DFT results

At the PBE level, orthorhombic Co₃NiB₂ [Fmm2, orthorhombic] shows a magnetic moment of 0.4 μB/atom.
At the PBEsol level, a (111) film of Ni (roughly 12 Å in thickness, outermost Ni sites occupied by Cu) shows a magnetic moment of 0.4 μB/atom.
At the LDA (VWN) level, FeCoB [Fmmm] shows a magnetic moment of 0.8 μB/atom.
At the PBE level, the (010) surface of NiFe [Cmmm] (16.1 Å film) shows a magnetic moment of 1.7 μB/atom.
According to PBEsol, the (001) surface of orthorhombic LaMnSi₂ [Cmcm, orthorhombic] (d_slab = 10.0 Å) has a magnetic moment of 0.5 μB/atom.
According to HSEsol, a sheet of trigonal CoCl₂ [P3̄m1, trigonal] (1 ML) has a magnetic moment of 1.0 μB/atom.
At the RPBE level, cubic MoRu₃ [Fm3̄m, cubic] shows a magnetic moment of 0.6 μB/atom.
According to PBE, the (001) surface of orthorhombic FeB [Pnma, orthorhombic] (d_slab = 7.9 Å) has a magnetic moment of 0.8 μB/atom.